Simulation summary

monoclinic Ga2O3, substitutional Co on the Ga site, charge -1, spin 3/2, on the Ga site with 6 O at a mean 2.00 Å, about Cs symmetry, nucleus: Co with 6 O at 2.00 to 2.18 Å, part of the defect and with the most spin | r2SCAN on HSE06 geometries (remark: not checked against measurements) | ⁵⁹Co nuclear quadrupole coupling constant: -96.8 MHz
diamond cubic Si in Fd-3m, Al on Si's site next to interstitial Co, charge 0, spin 1, about C3v symmetry, nucleus: Co with 1 Al at 2.42 Å and 9 Si at 2.47 to 2.77 Å, part of the defect and with the most spin | PBEsol on HSE06 geometries (remark: not checked against measurements) | ⁵⁹Co nuclear quadrupole coupling constant: 17.2 MHz
m-HfO2, substitutional Co on the Hf site, charge -1, spin 2, about C1 symmetry, nucleus: Co with 5 O at 1.92 to 2.26 Å, part of the defect and with the most spin | HSE06 (remark: not checked against measurements; the sign means little, as η is near 1) | ⁵⁹Co nuclear quadrupole coupling constant: 184 MHz | quadrupole asymmetry parameter: 0.97
4H-SiC in No. 186, substitutional Co on the Si site, 4H polytype, charge 0, spin 1/2, on the hexagonal site of Si, about Cs symmetry, nucleus: Co with 4 C at 1.92 to 1.96 Å, part of the defect and with the most spin | DD-PBE0 on HSE06 geometries (remark: not checked against measurements; may be spin-contaminated) | ⁵⁹Co nuclear quadrupole coupling constant: -104 MHz
InGaZnO4 in P2/m, Co on Ga's site, Ga and Zn ordered in rows, charge +1, spin 3/2, about Cs symmetry, nucleus: Co with 5 O at 1.84 to 1.96 Å, part of the defect and with the most spin | HSE06 (remark: not checked against measurements; the ground state is unsure; the sign means little, as η is near 1) | ⁵⁹Co nuclear quadrupole coupling constant: 134 MHz | quadrupole asymmetry parameter: 0.97
GaN, substitutional Co on the Ga site, charge 0, spin 2, about Cs symmetry, nucleus: Co with 4 N at 1.94 to 1.96 Å, part of the defect and with the most spin | HSE06 (remark: not checked against measurements) | ⁵⁹Co nuclear quadrupole coupling constant: 209 MHz | quadrupole asymmetry parameter: 0.03